Fe5SnAl4 [P4/mmm], at the lattice parameters of Fe5GaAl4 / PBEsol / DOS within ~0.2 eV of E_F 0.964 states/eV per atom / spin polarization near E_F -58.15 % / maximum atom-resolved spin moment 0.731 Bohr magnetons / atomic orbital magnetic moment (most magnetic element) 0.030 Bohr magnetons